Sr<sub>2</sub>CaIn<sub>2</sub>As<sub>4</sub> (C2/m) was studied in HSE, where its Sr<sub>3</sub>In<sub>2</sub>As<sub>4</sub>–Ca<sub>3</sub>In<sub>2</sub>As<sub>4</sub> mixing energy (C2/m endmembers as reference) equals -2.875 meV atom⁻¹.